DFT results

CoFe3Ge3Ni2 in Amm2 was studied in HSE12, where its net magnetic moment equals 1.09 μB/atom.

IrLa6O14Rh in C2/m was studied in r2SCAN meta-GGA, where its net magnetic moment equals 0.18 μB/atom.

Within r²SCAN-L, TaMnRuGa in F-43m is found to have a net magnetic moment of 0.23 μB/atom.

Co2Mo2W in I4mm was studied in HSE12, where its net magnetic moment equals 0.49 μB/atom.